glassy InGaZnO$_4$, O atom (bonded to 3 In and 1 Ga; 2.47 Å from the defect) at interstitial H (charge +1; as a hydroxyl; nearest metals Ga at 2.3 Å, Zn at 2.4 Å, Zn at 2.6 Å, In at 2.8 Å and In at 2.8 Å)
functional: HSE06 on r²SCAN geometries
remark: such values missed their lab check; a learned potential made the glass; includes a lasting rearrangement of the glass
quadrupole coupling C_Q of ¹⁷O: 2.36 MHz